| compound | symmetry | case | method | remark | result |
|---|---|---|---|---|---|
| 4H-silicon carbide | P63mc, no. 186 | silicon-site aluminum adjacent to silicon-site aluminum, both defect sites at hexagonal (h) Si positions, net magnetization 1 μB in charge state -1 and 0 μB in charge state -2 | r2SCAN | the pair isn't bound at some charges | ΔQ (-1/-2) 0.52 amu^½ Å; largest shift in atomic position between the relaxed -1 and -2 charge states 0.04 Å |
| gas-phase dissociation Co(CO)(NO)(NMe3) → Co(CO)(NO) + NMe3 | - | - | B2GP-PLYP-D3(BJ)//ωB97X-D3(BJ) | not checked against measurements | bond dissociation energy at 0 K 0.83 eV |
| dissociation of adsorbed IrF into adsorbed Ir and F on Ir(111) with 16.5 preadsorbed Si atoms per nm² | - | slab cell with a surface area of 1.03 nm² | r²SCAN+rVV10//rev-vdW-DF2 | the same calculation in rev-vdW-DF2 missed its lab check on clean surfaces' barriers; the surface itself rearranges; the layer rearranges into a lower form than its reference; the layer has a lower arrangement that the search missed; counts from the reactant's rearranged layer; the top may be too high, as its layer is in a higher form than the reactant's; the layer is metastable | E_TS − E_IS, with the adsorbed reactant as initial state 0.50 eV |
| C_O defect near the interface between amorphous HfO2 and the amorphous InGaZnO4 beneath it | - | distance from interface 1 into the amorphous InGaZnO4: 6.1 Å | r2SCAN | one site in one model; one charge is only metastable; the glass itself may hold the carrier; includes a wider rearrangement of the stack; an unsure charge correction; the same calculation in HSE06 missed its lab check | (+6/+4) charge transition level above the a-InGaZnO4 VBM 2.34 eV |
| the gas-phase dissociation YCl3(py) → YCl3 + pyridine | - | py: pyridine | ωB97M-V//ωB97X-D3(BJ) | not checked against measurements | bond dissociation energy at 0 K 1.63 eV |
| the second transition state in the aqueous cleavage of the Si-O bond of Si(OH)2F-OSiH3 (a cluster model of SiO2) by H3PO4 | - | 4 further explicit waters, etchant at 1 mol/L, associative path; at this point: Si-O breaks and H transfer | ωB97M-V/SMD//B3LYP-D4 | - | Si–O(leaving group) Wiberg bond index 0.20; central Si atomic charge (IAO) 1.96 e; charge of the departing O atom in the intrinsic atomic orbital basis -0.89 e |
| amorphous 1:4:1 indium-gallium-zinc oxide | - | O atom (neighbours Ga at 1.90 Å (which has 4 O), Zn at 1.99 Å (5 O), Ga at 2.00 Å (3 O); 2.53 Å from the defect) at an O vacancy (charge 0; the missing O was bonded to 3 Ga; nearest metals Ga at 2.2 Å, Ga at 2.3 Å, Ga at 2.3 Å, Zn at 2.8 Å and Ga at 3.1 Å) | r²SCAN ΔSCF | not checked against measurements; a learned potential made the glass; includes a lasting rearrangement of the glass | ΔBE(O 1s) relative to the O mean in the defect-free film -0.63 eV |
| TaH2Br3 + H2 → TaH3Br2 + HBr (gas-phase protonolysis) | - | - | transition-state theory with Eckart tunneling on PBE0-D3(BJ)//ωB97X-D3(BJ) | the same calculation in ωB97M-V missed its lab check on rates | log10 rate constant (cm3 molecule-1 s-1, 100 °C, high-P limit) -30.3; log10 rate constant (cm3 molecule-1 s-1, 200 °C, high-P limit) -26.3; log10 rate constant (cm3 molecule-1 s-1, 300 °C, high-P limit) -23.6; log10 rate constant (cm3 molecule-1 s-1, 400 °C, high-P limit) -21.8 |
| F interstitial diffusion within the plane of the Σ5 (310)[001] symmetric tilt GB in CsCl-type NiAl | - | - | RPBE | not checked against measurements | segregation energy of the defect from the NiAl lattice interior (negative = trapped at the boundary) -2.04 eV |
| Ge(111) with one H bonded to every outermost Ge atom | - | etch step (*Ge)GeBr3 + H(g) → *Ge• + GeHBr3(g) (H• breaking the last Ge-Ge back bond), 1.25 nm² slab cell | rev-vdW-DF2//r²SCAN+rVV10 | not checked against measurements | overall reaction energy, separated reactants to separated products -0.71 eV; energy of the adsorbed products relative to the separated reactants, before desorption -1.08 eV; desorption energy (E_des) of the gas-phase product 0.37 eV |
| (001)-oriented SnF4 surface | - | reaction Sn* + N2H4(g) → Sn(N2H4)* at a top Sn atom (originally bonded to 6 F), 1.65 nm² slab cell | rev-vdW-DF2//r²SCAN+rVV10 | not checked against measurements | reaction energy of the ligand's uptake -1.90 eV |
| amorphous 10:1:1 indium-gallium-zinc oxide | - | O atom (neighbours In at 2.09 Å (which has 5 O), In at 2.18 Å (5 O), In at 2.25 Å (5 O), In at 2.35 Å (5 O); 2.8 Å from the defect) at interstitial H (charge -1; as H on metal; nearest metals In at 1.9 Å, In at 2.2 Å, Ga at 2.9 Å, Zn at 2.9 Å and In at 3.1 Å) | r²SCAN ΔSCF | not checked against measurements; a learned potential made the glass; usually not the lowest form at this charge; without the cell's charged background, about 0.2 eV higher per unit of positive charge | ΔBE(O 1s) relative to the O mean in the defect-free film 0.10 eV |
| beta-silicon nitride | - | rhodium in an interstitial position, charge +1, spin 1, about S6 symmetry, nucleus: Rh with 6 N at 2.46 Å and 6 Si at 2.81 Å, part of the defect and with the most spin | HSE06 | - | net spin within the atom's Voronoi cell 1.641 electrons; atomic s spin population ρ_s (PAW sphere) 0.001 electrons; spin-up minus spin-down p occupation in the atom's PAW sphere -0.001 electrons; d-orbital spin population in the atom's PAW sphere 1.596 electrons |
| monoclinic HfO2 | P21/c | vacancy of Hf next to interstitial H, net spin 0 μB at charge +1 and 1 μB at charge 0, in a metastable form at charge +1 | HISS | may be a broken-symmetry spin state | ΔQ (+1/0) 3.65 amu^½ Å; largest shift in atomic position between the relaxed +1 and 0 charge states 0.16 Å |
| aqueous-phase reaction between HF and AlCl2(AsH2)(H2O) forming AsH3 and AlFCl2(H2O) | - | 1 mol dm⁻³ in pure water, undissociated forms, no explicit solvent | PBE0-D3(BJ)/SMD//B3LYP-D4 | checked against only a few measurements; the continuum hydrates HF too weakly | ΔG_rxn at 25 °C -118.0 kJ mol⁻¹ |
| aqueous cleavage of the Si-H bond of SiH2(NH2)-H (a cluster model of hydrogen-rich nitride or polysilazane) by F⁻ | - | 1 M etchant, 3 more waters treated explicitly, associative channel | ωB97M-V/C-PCM//B3LYP-D4 | this method missed its lab check | Gibbs free energy change for forming the third intermediate (adduct) from the isolated reactants at 25 °C 22.1 kJ mol⁻¹; G_rel of the 4th TS (Si–H bond-breaking step, 25 °C, separated reactants as reference) 62.6 kJ mol⁻¹; Gibbs free energy of INT4 relative to the separated reactants (bond broken, new group on the centre) at 25 °C 27.6 kJ mol⁻¹; ΔG(TS5) vs. separated reactants (2 H transfers, 25 °C) 34.1 kJ mol⁻¹; relative Gibbs energy of the post-reaction complex (25 °C, separated reactants as zero) -57.5 kJ mol⁻¹ |
| bare Pt(111) | - | reaction Cl* + H* → HCl (ligand's removal by adsorbed hydrogen; following HCl → Cl* + H*), 1.07 nm² cell | transition-state theory on rev-vdW-DF2//r²SCAN+rVV10 | not checked against measurements; its electronic state is in doubt; the products lie above the transition state | log10 of the rate constant in s⁻¹ from the start of the path at 100 °C 4.8; log10 of the rate constant in s⁻¹ from the start of the path at 200 °C 6.7; log10 of the rate constant in s⁻¹ from the start of the path at 300 °C 7.9; log10 of the rate constant in s⁻¹ from the start of the path at 400 °C 8.8 |
| h-boron nitride | - | boron antisite on the nitrogen site adjacent to boron-site silicon, at the measured lattice, charge 0, spin 1/2, about Cs symmetry, nucleus: B with 2 N at 1.45 to 1.46 Å and 1 B at 1.61 Å, 1.61 Å from the atom with the most spin, mean of 2 alike | HSE06 | - | ¹¹B nuclear quadrupole coupling eQV_zz/h 4.27 MHz; η 0.33; net spin within the atom's Voronoi cell 0.058 electrons; atomic s spin population ρ_s (PAW sphere) -0.003 electrons; spin-up minus spin-down p occupation in the atom's PAW sphere 0.013 electrons |
| unmodified RuO2 (110) surface | - | ordered monolayer of the phosphonic acid C4H11O3P (R-PO(OH)2 → RPO3H* + H*, R = butyl, H* on a surface anion), packing density 5.1 molecules/nm², 2 per supercell | optB88-vdW on rev-vdW-DF2 geometries | this kind of calculation missed its lab check; r2SCAN+rVV10's magnetism here may be an artefact; such changes were mostly too negative; noisy by about 0.05 eV; not every molecule is bonded to the surface; a proton has passed between the heads, so the equation gives their average form; without spin, though the layer may be magnetic | overlayer-induced change in work function ΔW -0.55 eV |
| α-cristobalite SiO2(101) with 4.9 single silanols per nm² | - | surface O atom (bonded to Si, and to Fe of the adsorbate; 0.3 Å below the adsorbate-free surface's top heavy atom) beside the adsorbed product of the step O-H* + Fe(iPr-amd)2 → O-Fe(iPr-amd)* + HiPr-amd (iPr-amd = N,N'-diisopropylacetamidinato), coverage 0.61 per nm² | r²SCAN ΔSCF on r²SCAN+rVV10 geometries | its lab check passed, but had no case like this; the product may have lower forms | binding energy E_b of the oxygen 1s level with respect to the vacuum level of the surface without adsorbates (calibrated to one measured line) 535.91 eV; E_B(O 1s) − E_B(substrate O 1s) -2.06 eV; initial-state component of the O 1s binding energy shift with respect to the substrate line -1.42 eV; ΔBE_final(O 1s) vs. substrate peak -0.64 eV |
| amorphous In-Ga oxide (In:Ga = 2:1) | - | O atom (bonded to 2 In and 2 Ga; 3.99 Å from the defect) at interstitial H (charge -1; as a hydroxyl; nearest metals In at 2.6 Å, In at 2.6 Å, In at 2.6 Å, Ga at 2.8 Å and In at 2.9 Å) | r2SCAN | not checked against measurements; a learned potential made the glass; it may ionize in a larger cell; metals trap two of the electrons, and in HSE06 such forms are almost never as stable as charge +1; without the cell's charged background, about 0.2 eV higher per unit of positive charge; with the core hole its sign may differ | initial-state O 1s core-level binding energy shift relative to the O average in the defect-free film -0.05 eV; change in the atom's initial-state O 1s binding energy on introducing the defect -0.19 eV |
| amorphous In-Zn-O with In:Zn = 2:1 | - | Zn atom (bonded to 4 O; to 5 O without the defect; 3.87 Å from the defect) at an O vacancy (charge +2; the missing O was bonded to 1 In and 3 Zn; nearest metals Zn at 1.9 Å, Zn at 2.3 Å, Zn at 2.4 Å, In at 2.5 Å and In at 3.3 Å) | LAK on r²SCAN geometries | such values missed their lab check; a learned potential made the glass | C_Q(⁶⁷Zn) -23.8 MHz |
| bulk ZnCl2 | Pna21 | etch reaction ZnCl2(s) + 2 H(Me2amd)(g) → Zn(Me2amd)2(g) + 2 HCl(g) (Me2amd = N,N'-dimethylacetamidinate) | r²SCAN+rVV10 | - | overall reaction energy, normalised to the number of atoms removed 2.85 eV |
| amorphous 5:1:6 indium-gallium-zinc oxide | - | H atom (neighbours Zn at 1.72 Å (which has 3 O), Zn at 1.79 Å (3 O); nearest O at 2.59 and 2.70 Å) at an O vacancy holding one H (charge 0; as H on metal; the missing O was bonded to 1 In, 1 Ga and 2 Zn; nearest metals Ga at 1.6 Å, In at 2.0 Å, Zn at 2.6 Å, Zn at 2.7 Å and Zn at 2.7 Å) | r2SCAN | a learned potential made the glass; it may ionize in a larger cell; this form is never the stable one in HSE06 | s contribution to the local spin moment in the PAW sphere 0.028 electrons |